adsorbed AsH3 on rutile TiO2(110) after chlorination to 2.6 terminal plus 2.6 bridging Cl per nm², non-dissociative adsorption, θ = 0.87 nm⁻² by r²SCAN+rVV10 -> q_ads (Bader, net) 0.14 e, vacuum level shift upon adsorption -0.38 eV
H2O* on F-precovered Ru(0001), 11.8 F nm⁻², surface cell area 1.02 nm² by rev-vdW-DF2 -> total net Bader charge summed over the adsorbate atoms 0.19 e, ΔΦ_ads -0.16 eV, harmonic ν_max of the adsorbate 3274 cm^-1